[PET-OMat-S (machine-learned potential)] NiAgCu2 (#119): minimum optical phonon frequency ω_min at the Γ point (imaginary modes negative) = 130.0 cm^-1
[PET-OMat-S (machine-learned potential)] PdNi2 (#164): minimum optical phonon frequency ω_min at the Γ point (imaginary modes negative) = 96.18 cm^-1
[DFT-PBEsol] GaAl4P4As (#160): minimum optical phonon frequency ω_min at the Γ point (imaginary modes negative) = 55.81 cm^-1
[SevenNet-l3i5 (machine-learned potential)] HfNbCN (#156): minimum optical phonon frequency ω_min at the Γ point (imaginary modes negative) = 152.6 cm^-1
[DFT-PBEsol] Pb3S2Se (Immm): minimum optical phonon frequency ω_min at the Γ point (imaginary modes negative) = 35.80 cm^-1
[PET-OMAD-S+D3(BJ) (machine-learned potential)] HfSn2S4Se2 (#8): minimum optical phonon frequency ω_min at the Γ point (imaginary modes negative) = 48.74 cm^-1
[MACE-MPA-0 (machine-learned potential)] In3Al2P3As2 (#160): minimum optical phonon frequency ω_min at the Γ point (imaginary modes negative) = 35.87 cm^-1
[PET-OMat-S (machine-learned potential)] CoCuAl (#216): minimum optical phonon frequency ω_min at the Γ point (imaginary modes negative) = 209.4 cm^-1
[rigid-ion Morse (force field)] TiSiO4 (#65): minimum optical phonon frequency ω_min at the Γ point (imaginary modes negative) = 38.77 cm^-1
[DFT-PBE] YScInN3 (P3m1): minimum optical phonon frequency ω_min at the Γ point (imaginary modes negative) = 98.05 cm^-1
[PET-OMat-S (machine-learned potential)] TiAuCu2 (P4/mmm): minimum optical phonon frequency ω_min at the Γ point (imaginary modes negative) = 121.0 cm^-1
[DFT-PBEsol] FeTeS (#31): minimum optical phonon frequency ω_min at the Γ point (imaginary modes negative) = 126.8 cm^-1
[PET-OMat-S (machine-learned potential)] HfTi2Fe (#123): minimum optical phonon frequency ω_min at the Γ point (imaginary modes negative) = 125.0 cm^-1
[DFT-PBE] Cd5SSe2Te2 (#160): minimum optical phonon frequency ω_min at the Γ point (imaginary modes negative) = 19.83 cm^-1
[PET-OMAD-S (machine-learned potential)] In2Ga3PAs4 (R3m): minimum optical phonon frequency ω_min at the Γ point (imaginary modes negative) = 34.10 cm^-1
[DFT-PBEsol] LiSbTe2 (#113): minimum optical phonon frequency ω_min at the Γ point (imaginary modes negative) = -26.14 cm^-1